Computed values

triclinic AgBiP₂S₆ (#2) was studied in DFT-PBEsol, where its formation enthalpy equals -0.29 eV atom⁻¹.
orthorhombic BaTi₄O₉ (#59) was studied in DFT-PBE, where its formation enthalpy equals -3.08 eV atom⁻¹.
Within vdW-DF3-opt2, tetragonal YNi₂B₂C (#139) is found to have a formation enthalpy of -0.56 eV atom⁻¹.
Within rVV10, orthorhombic TlTaS₃ (#62) is found to have a formation enthalpy of -0.86 eV atom⁻¹.